DFT results

We ran r2SCAN+rVV10 on tetragonal Ba₂Sc₂Ge₂O (space group I4/mmm) and found that its incompressibility is 45 GPa.

We ran r²SCAN on half-Heusler HoPdBi (remark: 4f levels left out) and found that its calculated band gap with SOC is 0.00 eV.

We ran r²SCAN on orthorhombic Ti-W compound TiW (space group Amm2) and found that its imaginary part of the interband dielectric function at 0.5 eV is 129, its imaginary part of the interband dielectric function at 0.75 eV is 85, its imaginary part of the interband dielectric function at 1 eV is 49, its imaginary part of the interband dielectric function at 1.25 eV is 32, its imaginary part of the interband dielectric function at 1.5 eV is 23 and its imaginary part of the interband dielectric function at 2 eV is 18.

When cubic La-Y-In compound LaYIn₂ (space group Fm3̄m) is calculated with r²SCAN, the incompressibility is 56 GPa.

When triclinic calcium cobalt carbide (Ca₄Co₃C₅) (space group P1̄) is calculated with r²SCAN, the incompressibility is 82 GPa.

When trigonal Hf-Nb-Zn compound HfNb₃Zn₈ (space group P3m1) is calculated with r²SCAN, the shear elastic modulus is 84.1 GPa, the modulus of elasticity in tension is 211 GPa, the Poisson coefficient is 0.26, the mass density is 8.98 g/cc, the modulus of hydrostatic compression is 144 GPa and the A_U is 0.03.

We ran r²SCAN on rhombohedral Hf-Pd-Cu compound Hf₂Pd₃Cu₃ (space group R32) (remark: metallic, and in good metals electrons carry most of the heat) and found that its K/G is 5.47, its P-wave velocity V_P is 4.20 km s⁻¹, its transverse sound velocity is 1.61 km s⁻¹, its average speed of sound is 1.83 km s⁻¹, its Debye temperature T_D is 220 K and its minimum lattice thermal conductivity κ_min is 0.68 W/m-K.

When monoclinic calcium bismuth nickel oxide (CaBi₂NiO₆) (space group P2₁/c) is calculated with r2SCAN+U, the splitting of the top two valence bands is 0.00 eV.

We ran r²SCAN on orthorhombic V-Al compound V₅Al₈ (space group Fmm2) and found that its nearest-neighbour V–Al distance is 2.61 Å.

When tetragonal Ti-Ga-Al compound TiGaAl (space group I4₁/amd) is calculated with r²SCAN, the shear elastic modulus is 82.9 GPa, the modulus of elasticity in tension is 201 GPa, the Poisson coefficient is 0.21, the mass density is 5.14 g/cc, the modulus of hydrostatic compression is 117 GPa and the A_U is 0.08.

When triclinic Rh-Pd-Cu compound RhPd₇Cu₄ (space group P1̄) is calculated with r²SCAN, the average Bader volume of Rh is 14.7 Å3, the average Bader volume of Pd is 15.1 Å3 and the average Bader volume of Cu is 11.3 Å3.

When tetragonal La-Cu-In compound La₁₂CuIn₃ (space group P4/mmm) is calculated with r²SCAN, the La 5d partial density of states at the Fermi level per eV per La atom is 1.18, the La 4f partial density of states at the Fermi level per eV per La atom is 0.11, the Cu 3d partial density of states at the Fermi level per eV per Cu atom is 0.18, the In 5s partial density of states at the Fermi level per eV per In atom is 0.012 and the In 5p partial density of states at the Fermi level per eV per In atom is 0.50.

When GeTeSe (space group C2/m) is calculated with r2SCAN+rVV10, the average net Bader charge per Ge atom is 0.68 e, the average net Bader charge per Te atom is -0.14 e and the average net Bader charge per Se atom is -0.54 e.

When orthorhombic chromium tantalum oxide (Cr₃Ta₈O₂₄) (space group Pmm2) is calculated with r2SCAN+U, the maximum ρλ over the transport axes is 893 ×10⁻¹⁶ Ω m² and the charge-current spin polarization P_j is 1 %.

When orthorhombic La-Pt-Zn compound La₆PtZn₅ (space group Cmmm) is calculated with r²SCAN, the R at λ = 450 nm is 62 %, the R at λ = 550 nm is 62 %, the R at λ = 633 nm is 59 % and the R at λ = 650 nm is 58 %.

We ran r²SCAN on SrMg9Pd3 (space group C2/m) and found that its formation energy per atom is -0.36 eV per atom.